Ta Σ5(210) grain boundary with two N atoms / PBE / segregation energy -0.459 eV per solute / embrittling potency -0.407 eV per solute / segregation energy of the least bound solute -0.397 eV
Ca3Cu2Si2 in #12 / r2SCAN / density 3.21 g/cm³ / energy above competing phases 13 meV/atom / cohesive energy 3.76 eV/atom / states at Fermi level 0.32 per eV per atom
Cu4TiTe4 in #215 / r2SCAN+rVV10 / formation energy -0.32 eV/atom
Li3B8N9 in #8 / r2SCAN+rVV10 / volume 8.8 Å³/atom
GaSe grown at 850 °C (anion share 0.8) with Be at a doping level of 10^18 cm⁻³ / r2SCAN / log10 of the holes per cm³ 17.07 / log10 of the compensating charge per cm³ 14.57 / supersaturation -0.0578 eV
NbOF3(100) slab in #63 / r2SCAN+rVV10 / surface energy 0.22 J/m2
SrBr2 in #85 / r2SCAN+rVV10 / density 4.33 g/cm³ / energy above competing phases -830 meV/atom / cohesive energy 4.06 eV/atom; vs measured: density 4.216 g/cm³ (tetragonal, 298 K), cohesive energy 3.83 eV per atom (heats of formation)
TiN: the TiN(001) surface with 2 Al added and 1 N removed, structure d8bbed / PBEsol / energy from the start 0.43 eV
Ca2Mg2CuP3 in #187 / r2SCAN+rVV10 / volume 20.5 Å³/atom
Th3P4-type Zr3N4 / r2SCAN / net magnetic moment 0.00 μB/atom
LaThBiN in #129 / r2SCAN / density 9.25 g/cm³ / energy above competing phases 91 meV/atom / cohesive energy 5.66 eV/atom / states at Fermi level 0.51 per eV per atom
B2 TiRu / r2SCAN+rVV10 / density 8.65 g/cm³ / energy above competing phases -287 meV/atom / cohesive energy 6.64 eV/atom / states at Fermi level 0.22 per eV per atom